Crystal & Symmetry & Case & Theory & Remark & Result \\
\hline
YFe2Ga2C & P4/mmm & -3% biaxial strain in the (001) plane & r2SCAN & - & lowest optical phonon at the zone centre (negative if imaginary) 131.9 cm⁻¹ \\
HfW2O8 & P-3m1 & +1.6% biaxial strain in the (0001) plane & optB88-vdW & doubtful: it relaxed to a cell whose proportions differ from the given one's by over 8%; without LO-TO splitting & highest zone-center phonon frequency 1014 cm⁻¹ \\
RhAuCu$_4$ intermetallic & F$\bar{4}$3m & - & HSE06 & - & bulk modulus 154 GPa \\
Zr$_4$PdPt intermetallic & P4/mmm & - & PBEsol & - & lowest optical phonon at the zone centre (negative if imaginary) 79.26 cm⁻¹ \\
Mo3AlGa2Sb3 & Fmm2 & - & PBEsol & - & formation energy -0.12 eV per atom \\
Al$_4$NP$_3$ & Cm & - & vdW-DF-cx & doubtful & mean electron effective mass 0.38 electron masses \\
Ni$_2$Ag$_3$ intermetallic & R$\bar{3}$m & - & r²SCAN+rVV10 & - & density of states within about 0.2 eV of the Fermi level 0.769 states/eV per atom; spin polarisation near the Fermi level -59.07 % \\
TaNbP$_2$O$_{10}$ & Amm2 & - & PBEsol & - & volume 13.5 Å³ per atom \\